Task: estimate the r2SCAN+U result for Fr3MnF6 [#139].
Answer: valence band effective density of states Nv at 300 K 3e+20 cm⁻³, ΔE to next VB (same spin) 1.87 eV and depth of the opposite-spin valence-band top below the VBM 2.25 eV

Q: What does HSE06 give for zincblende InBi?
A: The calculated band gap is 0.0 eV.

Task: estimate the r2SCAN shifted to the HSE06 gap result for Ca6NbO8 [Fm-3m].
Answer: linear absorption coefficient (direct transitions, 589 nm) 0.036 per μm and photovoltaic efficiency limit of a 0.5 μm film from direct optical transitions 11.8 %

Task: estimate the r²SCAN result for RuRhZnSb [F-43m].
Answer: spectral position of the reflectivity minimum 460 nm and reflectance at the dip minimum 41 %

Task: estimate the r²SCAN result for Ti3Al5 [I4/mmm].
Answer: Bader volume averaged over Ti sites 12.6 Å^3 and Bader volume averaged over Al sites 17.7 Å^3

Task: estimate the r²SCAN result for Rh2CuAl8 [C2/m].
Answer: worst-axis resistivity scaling figure of merit ρ0 × λ 23.6 ×10⁻¹⁶ Ω m²

Q: What does r²SCAN give for Mn4FeNi15 [#123]?
A: The net magnetic moment μ is 1.4 Bohr magnetons per atom.

Task: estimate the r2SCAN+rVV10 result for Rb2Cu2ThTe4 [C2/m].
Answer: bulk modulus 32 GPa